Calculated properties

Crystal & Space group & experiment & Method & Remark & Formation energy [eV/atom] \\
\hline
monoclinic Al$_5$Ga$_3$N$_4$As$_4$ & Cm, no. 8 & - & LDA & doubtful: it includes the strain energy of another functional's geometry & -0.42 \\
trigonal Sn$_3$MoSe$_2$Te$_6$ & P3m1, no. 156 & - & PBEsol & doubtful: it includes the strain energy of another functional's geometry & -0.04 \\
tetragonal calcium gallium sulfide & I422, no. 97 & - & r2SCAN & - & -1.28 \\
tetragonal HfTiRu$_3$ & P4mm, no. 99 & - & r2SCAN & doubtful: it includes the strain energy of another functional's geometry & -0.22 \\
cubic MnIrCoSn & F$\bar{4}$3m, no. 216 & - & SOGGA & - & -0.16 \\
NaNiTl2F6 & I4/mmm & - & SOGGA & - & -1.88 \\
rhombohedral nickel monoaluminide & R$\bar{3}$m, no. 166 & NiAl (Pm-3m): formation enthalpy = -118 kJ/mol, or -0.611 eV/atom & r2SCAN-L & doubtful: it includes the strain energy of another functional's geometry & -0.42 \\
NiPd5Si3 & I-4m2 & - & PET-OMat-S (machine-learned potential) & - & -0.58 \\
IrSi & P21/c & IrSi (Pnma): formation enthalpy = -134 kJ/mol, or -0.694 eV/atom (298 K) & r2SCAN & - & -0.67 \\
MgPbSnSe3 & P3m1 & - & LDA & - & -0.71 \\
N-niobia & C2/m, no. 12 & Nb2O5 (phase not stated): formation enthalpy = -1900 kJ/mol (298 K) & r2SCAN & - & -2.89 \\
tetragonal TiMo$_5$Ge$_2$ & P$\bar{4}$m2, no. 115 & - & r2SCAN & - & -0.29 \\
tetragonal HfTiIr$_4$Zn$_2$ & I4mm, no. 107 & - & PET-OMat-S (machine-learned potential) & - & -0.67 \\
Pb2ZnWO6 & I4/m & - & PBEsol & - & -1.66 \\
YPd4Cu2In & R-3m & - & vdW-DF3-opt2 & doubtful: it includes the strain energy of another functional's geometry & -0.49 \\
Rb2SBr4 & I4/mmm & - & HSE06 & - & -1.08 \\
trigonal Li$_2$SnP$_2$ & P$\bar{3}$m1, no. 164 & - & PET-MAD-S 1.6 (machine-learned potential) & - & -0.35 \\
CrV2NbN4 & C2/m & - & OFR2 & doubtful: it includes the strain energy of another functional's geometry & -1.08 \\
NaAg3HfTe4 & P-43m & - & PBEsol & - & -0.44 \\
monoclinic Co$_{10}$CuPd & Cm, no. 8 & - & PET-OMat-S (machine-learned potential) & - & 0.05 \\
orthorhombic Cu$_4$In$_4$Se$_7$S & Imm2, no. 44 & - & PBEsol & - & -0.42 \\
triclinic SrAg$_2$SnS$_3$Se & P1, no. 1 & - & PET-OMat-S (machine-learned potential) & - & -0.72 \\
NaMnAs & P4/nmm & - & MACE-MPA-0 (machine-learned potential) & not the ground state; doubtful: it includes the strain energy of another functional's geometry & -0.32 \\
Mg2Ga2Te2Se3 & P-3m1 & - & r2SCAN+D3(BJ) & - & -0.80 \\